Computed values

formula; system; method; remark; result
silanol-terminated SiO₂ (α-cristobalite, (101) face) with 4.9 single ≡Si–OH sites per nm²; "C atom (in a molecule with no bond to the surface; bonded to 3 H and Si; one of 3 alike) of intact adsorbed SiMe3(OEt), surface coverage 0.61 nm⁻²"; r2SCAN+rVV10; -; "bond length d(C-H) 1.09 Å; bond length d(C-Si) 1.86 Å; z coordinate relative to the highest non-hydrogen atom of the slab without adsorbate 1.9 Å"
a-InGaZnO₄ (cooling rate 270 K/ps); "Ga atom (bonded to 4 O; 3.21 Å from the defect) at an O vacancy (charge 0; the missing O was bonded to 2 In and 1 Ga; nearest metals Ga at 1.7 Å, In at 2.0 Å, In at 2.5 Å, Zn at 2.9 Å and In at 3.0 Å)"; HSE06 on r2SCAN geometries; "such values missed their lab check; a learned potential made the glass"; ⁷¹Ga quadrupolar coupling constant C_Q 19.1 MHz